Computed values

formula & system & functional & remark & segregation energy of the most favorable segregation site, with respect to an interstitial site in bulk TiSi$_2$ (negative for binding) [eV] \\
\hline
interstitial N at the (011) twin boundary in C54 TiSi2 & one solute atom per 1.13 nm², with a the shortest axis and c the longest & DFT (PBEsol) & not checked against measurements & -0.29 \\